Calculated properties

Compound & Space group & Method & Remark & Computed energy gap [eV] \\
\hline
Ho6 Np1 O12 & R$\bar{3}$ & DFT (r2SCAN) & 4f levels left out & 2.23 \\
Ba1 Cu4 S4 & P$\bar{3}$m1 & r2SCANh & - & 0.08 \\